Relaxed structures from a DFT study of these cases:
- cleavage on the (001) plane of IrSi (Pnma); MnP-type structure, axes b < a < c
- the (001) surface of IrSi (Pnma); MnP-type structure, axes b < a < c

They can include metastable forms, forms that only their symmetry keeps from distorting, and reference structures, such as a clean host or a free molecule. Many lattices were held, and may come from another functional. Learned potentials proposed many of the starting structures, and made any amorphous part.

A slab (12 Ir and 12 Si atoms), relaxed in r2SCAN with the first 6 atoms held:
24
Lattice="3.2505 0 0 0 5.541 0 0 0 32.1" pbc="T T F"
Ir 0.813 2.762 14.204
Ir 0.813 5.533 14.763
Si 2.438 3.776 15.656
Si 0.813 1.765 16.447
Ir 2.438 0.008 17.339
Ir 2.438 2.779 17.899
Si 0.813 4.343 6.534
Ir 0.813 2.531 8.061
Ir 0.813 5.42 8.55
Si 2.438 3.753 9.284
Si 0.813 1.683 10.265
Ir 2.438 5.52 11.068
Ir 2.438 2.77 11.621
Si 0.813 4.523 12.539
Si 2.438 1.004 13.31
Si 0.813 4.537 18.792
Si 2.438 1.018 19.564
Ir 0.813 2.771 20.481
Ir 0.813 0.021 21.034
Si 2.438 3.858 21.837
Si 0.813 1.788 22.818
Ir 2.438 0.121 23.552
Ir 2.438 3.01 24.041
Si 2.438 1.198 25.568

A slab (12 Ir and 12 Si atoms), relaxed in r2SCAN with the first 6 atoms held:
24
Lattice="3.2505 0 0 0 5.541 0 0 0 31.9" pbc="T T F"
Si 0.813 4.535 13.972
Si 2.438 1.006 14.763
Ir 0.813 2.762 15.656
Ir 0.813 5.533 16.215
Si 2.438 3.776 17.107
Si 0.813 1.765 17.899
Ir 2.438 5.486 6.519
Si 0.813 4.438 7.713
Si 2.438 1.087 8.475
Ir 0.813 2.722 9.316
Ir 0.813 5.495 9.976
Si 2.438 3.774 10.824
Si 0.813 1.745 11.636
Ir 2.438 0.01 12.529
Ir 2.438 2.781 13.059
Ir 2.438 0.01 18.812
Ir 2.438 2.781 19.342
Si 0.813 4.516 20.235
Si 2.438 1.004 21.047
Ir 0.813 2.725 21.895
Ir 0.813 5.492 22.555
Si 2.438 3.857 23.396
Si 0.813 1.667 24.157
Ir 2.438 2.716 25.352

A slab (12 Ir and 12 Si atoms), relaxed in r2SCAN with the first 6 atoms held:
24
Lattice="3.2505 0 0 0 5.541 0 0 0 30.5" pbc="T T F"
Ir 2.439 0.008 13.413
Ir 2.439 2.779 13.972
Si 0.814 4.535 14.865
Si 2.439 1.006 15.656
Ir 0.814 2.762 16.548
Ir 0.814 5.533 17.108
Si 0.814 1.561 6.449
Ir 2.439 5.53 7.249
Ir 2.439 2.806 7.681
Si 0.814 4.503 8.635
Si 2.439 1.038 9.386
Ir 0.814 2.753 10.289
Ir 0.814 5.535 10.837
Si 2.439 3.779 11.739
Si 0.814 1.758 12.541
Si 2.439 3.783 17.98
Si 0.814 1.762 18.782
Ir 2.439 0.006 19.683
Ir 2.439 2.788 20.232
Si 0.814 4.503 21.135
Si 2.439 1.038 21.886
Ir 0.814 2.735 22.84
Ir 0.814 0.011 23.272
Si 2.439 3.98 24.072

A slab (24 Ir and 24 Si atoms), relaxed in r2SCAN with the first 12 atoms held:
48
Lattice="3.2505 -5.541 0 3.2505 5.541 0 0 0 30.5" pbc="T T F"
Ir 2.438 0.008 13.413
Ir 5.688 0.008 13.413
Ir 2.438 -2.762 13.972
Ir 2.438 2.779 13.972
Si 0.813 -1.006 14.864
Si 4.063 -1.006 14.864
Si 2.438 1.006 15.656
Si 5.688 1.006 15.656
Ir 4.063 -2.779 16.548
Ir 4.063 2.762 16.548
Ir 0.813 -0.008 17.107
Ir 4.063 -0.008 17.107
Si 4.063 -3.98 6.447
Si 4.063 1.561 6.447
Ir 2.438 -0.011 7.246
Ir 5.688 -0.011 7.246
Ir 2.438 -2.735 7.68
Ir 2.438 2.806 7.68
Si 0.813 -1.038 8.634
Si 4.063 -1.038 8.634
Si 2.438 1.037 9.385
Si 5.688 1.037 9.385
Ir 4.063 -2.786 10.288
Ir 4.063 2.755 10.288
Ir 0.813 -0.005 10.836
Ir 4.063 -0.005 10.836
Si 2.438 -1.763 11.738
Si 2.438 3.778 11.738
Si 4.063 -3.783 12.54
Si 4.063 1.758 12.54
Si 2.438 -1.758 17.98
Si 2.438 3.783 17.98
Si 4.063 -3.778 18.782
Si 4.063 1.763 18.782
Ir 2.438 0.005 19.684
Ir 5.688 0.005 19.684
Ir 2.438 -2.755 20.232
Ir 2.438 2.786 20.232
Si 0.813 -1.037 21.135
Si 4.063 -1.037 21.135
Si 2.438 1.038 21.886
Si 5.688 1.038 21.886
Ir 4.063 -2.806 22.84
Ir 4.063 2.735 22.84
Ir 0.813 0.011 23.274
Ir 4.063 0.011 23.274
Si 2.438 -1.561 24.073
Si 2.438 3.98 24.073

A slab (24 Ir and 24 Si atoms), relaxed in r2SCAN with the first 12 atoms held:
48
Lattice="3.2505 -5.541 0 3.2505 5.541 0 0 0 30.5" pbc="T T F"
Ir 2.439 0.008 13.412
Ir 5.689 0.008 13.412
Ir 2.439 -2.762 13.972
Ir 2.439 2.779 13.972
Si 0.813 -1.006 14.864
Si 4.064 -1.006 14.864
Si 2.439 1.006 15.655
Si 5.689 1.006 15.655
Ir 4.064 -2.779 16.547
Ir 4.064 2.762 16.547
Ir 0.813 -0.008 17.107
Ir 4.064 -0.008 17.107
Si 4.063 -1.66 6.211
Si 4.063 1.844 6.536
Ir 2.585 0.036 7.238
Ir 5.541 0.036 7.237
Ir 2.557 -2.738 7.703
Ir 2.318 2.803 7.703
Si 0.812 -1.084 8.431
Si 4.064 -0.998 8.731
Si 2.414 1.04 9.406
Si 5.713 1.043 9.404
Ir 4.065 -2.777 10.324
Ir 4.062 2.765 10.251
Ir 0.81 -0.019 10.793
Ir 4.066 0.005 10.858
Si 2.426 -1.76 11.734
Si 2.45 3.783 11.735
Si 4.064 -3.798 12.532
Si 4.064 1.775 12.526
Si 2.439 -1.743 17.988
Si 2.439 3.766 17.994
Si 4.076 -3.781 18.785
Si 4.052 1.758 18.784
Ir 2.442 0.019 19.726
Ir 5.687 -0.005 19.662
Ir 2.438 -2.764 20.195
Ir 2.441 2.776 20.268
Si 0.838 -1.04 21.113
Si 4.04 -1.043 21.115
Si 5.689 0.998 21.789
Si 2.44 1.084 22.088
Ir 3.946 -2.803 22.816
Ir 4.184 2.738 22.816
Ir 0.667 -0.036 23.281
Ir 4.212 -0.036 23.282
Si 2.44 3.697 23.984
Si 2.439 -3.881 24.309

A slab (24 Ir and 24 Si atoms), relaxed in r2SCAN with the first 12 atoms held:
48
Lattice="0 5.541 0 -6.501 0 0 0 0 30.5" pbc="T T F"
Ir -4.063 0.008 13.413
Ir -0.813 0.008 13.413
Ir -4.063 2.779 13.972
Ir -0.813 2.779 13.972
Si -5.688 4.535 14.864
Si -2.438 4.535 14.864
Si -4.063 1.006 15.656
Si -0.813 1.006 15.656
Ir -5.688 2.762 16.548
Ir -2.438 2.762 16.548
Ir -5.688 5.533 17.107
Ir -2.438 5.533 17.107
Si -5.684 1.605 6.232
Si -2.439 1.667 6.796
Ir -4.148 0.018 7.256
Ir -0.725 0.018 7.25
Ir -4.253 2.812 7.708
Ir -0.622 2.813 7.699
Si -2.436 4.454 8.494
Si -5.689 4.512 8.716
Si -4.078 1.036 9.408
Si -0.796 1.038 9.399
Ir -2.433 2.77 10.236
Ir -5.693 2.737 10.338
Ir -2.431 0.007 10.793
Ir -5.694 5.51 10.871
Si -4.044 3.777 11.735
Si -0.832 3.777 11.74
Si -2.438 1.747 12.524
Si -5.688 1.757 12.553
Si -4.063 3.785 17.966
Si -0.812 3.794 17.995
Si -5.707 1.764 18.785
Si -2.419 1.764 18.779
Ir -4.057 0.03 19.65
Ir -0.82 5.535 19.725
Ir -4.058 2.804 20.182
Ir -0.817 2.773 20.283
Si -5.674 4.506 21.112
Si -2.454 4.504 21.123
Si -4.062 1.031 21.806
Si -0.814 1.082 22.017
Ir -5.504 2.731 22.812
Ir -2.623 2.73 22.822
Ir -5.607 5.527 23.264
Ir -2.521 5.526 23.27
Si -0.811 3.882 23.742
Si -4.068 3.941 24.28

A slab (24 Ir and 24 Si atoms), relaxed in r2SCAN with the first 12 atoms held:
48
Lattice="0 5.541 0 -6.501 0 0 0 0 32.1" pbc="T T F"
Ir -5.688 2.761 14.205
Ir -2.437 2.761 14.205
Ir -5.688 5.532 14.764
Ir -2.437 5.532 14.764
Si -4.062 3.775 15.656
Si -0.812 3.775 15.656
Si -5.688 1.764 16.448
Si -2.437 1.764 16.448
Ir -4.062 0.007 17.34
Ir -0.812 0.007 17.34
Ir -4.062 2.778 17.899
Ir -0.812 2.778 17.899
Si -4.063 4.277 7.06
Si -0.812 1.076 7.348
Ir -5.674 2.711 8.043
Ir -2.451 2.711 8.042
Ir -5.581 5.489 8.479
Ir -2.544 5.489 8.479
Si -0.812 3.884 9.259
Si -4.063 3.723 9.516
Si -5.677 1.706 10.208
Si -2.449 1.705 10.206
Ir -0.812 0.012 11.045
Ir -4.063 5.521 11.103
Ir -0.814 2.783 11.586
Ir -4.061 2.75 11.662
Si -5.705 4.523 12.531
Si -2.42 4.524 12.531
Si -4.062 0.991 13.343
Si -0.812 1.023 13.309
Si -5.687 4.516 18.795
Si -2.437 4.548 18.76
Si -4.079 1.015 19.573
Si -0.795 1.016 19.573
Ir -2.438 2.789 20.442
Ir -5.686 2.756 20.518
Ir -2.437 0.019 21.001
Ir -5.687 5.527 21.059
Si -4.051 3.834 21.898
Si -0.823 3.833 21.896
Si -2.437 1.816 22.588
Si -5.687 1.655 22.845
Ir -0.918 0.05 23.624
Ir -3.956 0.05 23.625
Ir -4.048 2.829 24.062
Ir -0.825 2.829 24.061
Si -5.687 4.463 24.756
Si -2.437 1.262 25.044
